Task: estimate the TASK result for a Ga vacancy near the Al2SiO5/GaN(0001) interface (0.8 Å deep in GaN from interface 1, the Ga-polar (0001) face of GaN in contact with Al2SiO5, coordinated by 3 N and 1 O) (remark: one site in one model; the same calculation in HSE06 missed its lab check).
Answer: ε(+1/-1) − E_VBM, GaN 0.55 eV, ε(-1/-2) − E_VBM, GaN 1.33 eV and ε(-2/-3) − E_VBM, GaN 2.08 eV

Task: estimate the HSE06 result for a vacant Al site neighboring a C atom occupying an Al lattice site (Va_Al–C_Al) in alpha-Al2O3 [R-3c] (charge +3, spin 5/2, about C1 symmetry, nucleus: O with 4 Al at 1.87 to 1.98 Å, 9.23 Å from the atom with the most spin).
Answer: smallest-magnitude principal value of the ¹⁷O hyperfine tensor -0.53 MHz, ¹⁷O principal hyperfine coupling constant (middle by magnitude) -0.77 MHz, oxygen-17 hyperfine interaction tensor eigenvalue farthest from zero -15.6 MHz and core-polarisation term of the isotropic ¹⁷O HFCC 4.16 MHz

Q: What does r²SCAN with semicore states give for an O atom (bonded to 2 In, 1 Ga and 1 Zn at 1.84 to 2.29 Å) in amorphous In-Ga-Zn oxide (In:Ga:Zn = 2:1:3) (defect-free, quenched sample 5) (remark: such values missed their lab check; a learned potential made the glass)?
A: The NQCC C_Q for ¹⁷O is -2.27 MHz.

Q: What does r²SCAN give for InGaZnO4 (R3m) with Tl on 6.25% of the Zn sites (7.7×10²⁰ cm⁻³) (crystal with Ga and Zn in separate layers, periodic array of neutral dopants, at the undoped r2SCAN lattice, no spin-orbit coupling) (remark: not checked against measurements)?
A: The E_F − E_C (rigid-band approximation, undoped host at the same electron concentration) is 1.000 eV and the DOS(E_F) of the pristine host under equivalent rigid-band electron doping is 1.5e+21 per eV per cm³.

Q: What does r²SCAN+rVV10 give for the reaction Si2H5* → SiH(SiH3)* + H* (decomposition of an adsorbed fragment; the group's H moves to a surface Ge atom that is bonded to its site, and its Si atom bonds to a surface Ge atom that is bonded to its site) at neighbouring atoms of two dimers in one row (Ge-Si2H5 and Ge-H) on otherwise uncovered germanium (001) surface with 2×1 periodicity (2.56 nm² slab cell)?
A: The zero-point correction to the activation barrier, from the start of the path is -0.04 eV.

Task: estimate the r²SCAN result for an O atom (bonded to 2 In and 2 Zn; 2.97 Å from the defect) at an O vacancy holding one H (charge -1; as H on metal; the missing O was bonded to 2 In and 2 Zn; nearest metals Zn at 1.8 Å, In at 2.3 Å, In at 2.4 Å, Zn at 2.7 Å and Zn at 3.6 Å) in indium zinc oxide (amorphous, 1 In per 5 Zn) (remark: such values missed their lab check; a learned potential made the glass; it may ionize in a larger cell; metals trap two of the electrons, and in HSE06 such forms are almost never as stable as charge +1).
Answer: NQCC C_Q for ¹⁷O 2.16 MHz and quadrupolar asymmetry parameter η_Q 0.24

Q: What does RPBE ΔSCF on r²SCAN+rVV10 geometries give for a C atom (bonded to 2 H, C and Ru) of intact adsorbed RuCpEt(CO)2 on bare Cu(111) (coverage 1.14 per nm²) (remark: not checked against measurements)?
A: The core-level C 1s binding-energy shift (relative to C bonded to 2 H, C and Ru in gaseous RuCpEt(CO)2, after adding the adsorbate-free surface's work function) is -0.66 eV.

Q: What does DD-PBE0 on r²SCAN geometries give for an extra Au atom in amorphous Si2N2O (charge 0, mean over cells) (remark: not checked against measurements; a learned potential made the glass; charge or spin leaves the guest in some cells; a lower path may be missing)?
A: The activation barrier for moving 10 Å from the ground-state site is 2.33 eV.